Computed values

alpha-Al2O3 (R-3c), Mn on Al's site, charge +1, spin 3/2, about C3 symmetry, nucleus: O with 1 Mn at 1.87 Å and 3 Al at 1.88 to 2.02 Å, 1.87 Å from the atom with the most spin, mean of 3 alike by DD-PBE0 on HSE06 geometries → isotropic part of the ¹⁷O hyperfine tensor 0.36 MHz, anisotropic ¹⁷O hyperfine coupling constant b (A∥ = a + 2b) 3.81 MHz, ¹⁷O quadrupole coupling constant -4.20 MHz, spin density integrated over the atom's Voronoi cell 0.013 electrons
α-quartz SiO2 (P3221), Re substitutional on Si, charge +2, spin 1/2, about C2 symmetry, nucleus: O with 2 Si at 1.58 to 1.63 Å, 4.08 Å from the atom with the most spin, mean of 2 alike by HSE06 → isotropic part of the ¹⁷O hyperfine tensor -0.74 MHz, anisotropic ¹⁷O hyperfine coupling constant b (A∥ = a + 2b) -0.72 MHz, ¹⁷O quadrupole coupling constant -5.59 MHz, ηQ 0.16, spin density integrated over the atom's Voronoi cell 0.003 electrons, site-projected net spin of p character (PAW sphere) 0.002 electrons
HfZrO4 (Pc), C-Al pair (C_O–Al_Hf), polar orthorhombic phase, Hf and Zr in alternate (001) planes, charge 0, spin 1/2, on the O site with 2 Hf and 1 Zr at a mean 2.11 Å, about C1 symmetry, nucleus: O with 2 Zr at 2.03 to 2.15 Å and 1 Hf at 2.07 Å, 2.74 Å from the atom with the most spin by PBEsol on HSE06 geometries → isotropic part of the ¹⁷O hyperfine tensor -9.51 MHz, anisotropic ¹⁷O hyperfine coupling constant b (A∥ = a + 2b) -4.96 MHz, ¹⁷O quadrupole coupling constant 1.18 MHz, spin density integrated over the atom's Voronoi cell 0.035 electrons
monoclinic HfO2, vacancy-Sr pair (V_O–Sr_Hf), charge +1, spin 1/2, on the O site with 3 Hf at a mean 2.08 Å, about C1 symmetry, nucleus: O with 3 Hf at 2.05 to 2.19 Å, 2.38 Å from the atom with the most spin by r²SCAN on HSE06 geometries (remark: this charge is never the stable one; in a test radical the isotropic part was over 25% off the all-electron value) → isotropic part of the ¹⁷O hyperfine tensor -46.8 MHz, anisotropic ¹⁷O hyperfine coupling constant b (A∥ = a + 2b) -41.0 MHz
alpha-quartz GeO2 (P3121), Y on Ge's site next to a vacancy of O, charge 0, spin 1/2, about C1 symmetry, nucleus: O with 2 Ge at 1.77 to 1.78 Å and 1 Y at 2.90 Å, 1.78 Å from the atom with the most spin by HSE06 (remark: this charge is never the stable one) → isotropic part of the ¹⁷O hyperfine tensor -42.8 MHz, anisotropic ¹⁷O hyperfine coupling constant b (A∥ = a + 2b) -17.2 MHz, ¹⁷O quadrupole coupling constant -6.30 MHz, ηQ 0.83, spin density integrated over the atom's Voronoi cell 0.097 electrons, net s-electron spin within the atom's projector augmented-wave sphere 0.005 electrons
hexagonal La2O3, H-Zr pair (H_i–Zr_La), charge +1, spin 1/2, about C1 symmetry, nucleus: O with 1 H at 1.02 Å and 5 La at 2.47 to 2.94 Å, 1.02 Å from the atom with the most spin by HSE06 (remark: this charge is never the stable one) → isotropic part of the ¹⁷O hyperfine tensor -115 MHz, anisotropic ¹⁷O hyperfine coupling constant b (A∥ = a + 2b) -16.7 MHz, ¹⁷O quadrupole coupling constant -6.06 MHz, ηQ 0.12, spin density integrated over the atom's Voronoi cell 0.102 electrons, net s-electron spin within the atom's projector augmented-wave sphere 0.013 electrons
ZnO, Bi substitutional on Zn, charge +2, spin 1/2, about C3v symmetry, nucleus: O with 3 Zn at 2.06 to 2.07 Å and 1 Bi at 2.11 Å, 3.38 Å from the atom with the most spin by PBEsol on HSE06 geometries (remark: another electronic state than HSE06's; not a gapped ground state in this method) → isotropic part of the ¹⁷O hyperfine tensor -22.0 MHz, anisotropic ¹⁷O hyperfine coupling constant b (A∥ = a + 2b) -9.29 MHz, ¹⁷O quadrupole coupling constant -2.57 MHz, spin density integrated over the atom's Voronoi cell 0.061 electrons
monoclinic InGaZnO4 (P2/m), W-Li pair (W_In–Li_Zn), Ga and Zn ordered in rows, charge +1, spin 1/2, on the In site with 6 O at a mean 2.19 Å, about C1 symmetry, nucleus: O with 1 W at 2.04 Å, 1 Zn at 2.05 Å and 2 In at 2.19 to 2.24 Å, 2.04 Å from the atom with the most spin by HSE06 (remark: sensitive to the k-mesh) → isotropic part of the ¹⁷O hyperfine tensor -5.03 MHz, anisotropic ¹⁷O hyperfine coupling constant b (A∥ = a + 2b) -4.90 MHz, ¹⁷O quadrupole coupling constant -1.12 MHz, ηQ 0.25, spin density integrated over the atom's Voronoi cell 0.043 electrons, net s-electron spin within the atom's projector augmented-wave sphere 0.001 electrons